Simulation summary

Formula  Case  Method  Remark  Energy of mixing from WSe2 and WS2 as such sheets [meV/atom]
W<sub>3</sub>SeS<sub>5</sub>  two-dimensional crystal  GFN1-xTB (tight binding)  doubtful: the cell and its end members may not have kept one structure  -2.39